Within r²SCAN on HSE06 geometries, a Ru-for-Ga substitution (RuGa) in hexagonal gallium nitride (charge 0, spin 1/2, about Cs symmetry, nucleus: Ga with 4 N at 1.93 to 1.96 Å, 6.39 Å from the atom with the most spin, mean of 2 alike) (remark: the isotropic part lacks core polarization; in a test radical the isotropic part was over 25% off the all-electron value) is found to have an isotropic ⁶⁹Ga hyperfine coupling a of 18.3 MHz and an axial ⁶⁹Ga hyperfine coupling b (A∥ = a + 2b) of 0.62 MHz. Within PBEsol on HSE06 geometries, a complex of a Mg-for-Ga substitution and interstitial Ga (Mg$_\text{Ga}$–Ga$_\text{i}$) in beta-gallium oxide (charge +1, spin 1/2, on the Ga site with 6 O at a mean 2.00 Å, about C1 symmetry, nucleus: Ga with 4 O at 1.82 to 2.02 Å and 1 Ga at 2.48 Å, part of the defect, 2.48 Å from the atom with the most spin) (remark: this charge is never the stable one; the isotropic part lacks core polarization) is found to have an isotropic ⁶⁹Ga hyperfine coupling a of 690 MHz and an axial ⁶⁹Ga hyperfine coupling b (A∥ = a + 2b) of 31.7 MHz.